First-principles data

Q: What does r²SCAN give for Pd<sub>4</sub>S (No. 12)?
A: The volume is 15.9 Å³/atom.

Task: estimate the r²SCAN result for the (010) surface of TlLu7Ge4O20 (P1).
Answer: surface energy 1.13 J/m2